First-principles data

Crystal & Space group & System & Functional & Remark & Result \\
\hline
UNi$_{2}$Al$_{3}$ & Cmmm, No. 65 & neutral aluminum vacancy ($\mathrm{V_{Al}}$) (site 2 of 2), 36-atom cell, from the pure elements & GGA-PBEsol & - & defect formation energy 2.08 eV \\
Y$_{2}$ScIn$_{3}$Se$_{6}$ & C2/m, No. 12 & (010)-oriented surface, 6.0 Å film & GGA-PBEsol & - & surface energy 0.76 J/m² \\
MgAl$_{2}$GeN$_{4}$ & Pm, No. 6 & neutral native germanium interstitial ($\mathrm{Ge_{i}}$), 32-atom cell, from the pure elements & DFT-LDA & doubtful: it includes the strain energy of another functional's geometry & defect formation energy 7.41 eV \\
In$_{2}$Te & P$\bar{3}$m1, No. 164 & - & HSE06 hybrid DFT & - & computed band gap 0.00 eV \\
GeSiO4 & P-421m & (001) surface, 11.2 Å film & r²SCAN+D3(BJ) & - & ionization potential 6.68 eV \\
ZrTa$_{2}$NbN$_{4}$ & P4mm, No. 99 & (110)-oriented surface, 8.8 Å film & r²SCAN+D3(BJ)-ATM+SOC & - & work function 2.61 eV \\
Au3CuIn & Pmmn & - & MS-B86bl & doubtful: it includes the strain energy of another functional's geometry & energy of formation -0.09 eV per atom \\
Ag$_{2}$Ga$_{4}$As$_{2}$Se$_{3}$S & C2, No. 5 & - & WC & - & volume 23.8 Å³ per atom \\